DFT results

Ag2ZnSnSTe3 (Cm); DFT-PBEsol; minimum first-shell distance around Zn: 2.353 angstrom; maximum first-shell Zn–neighbour separation r_max: 2.680 angstrom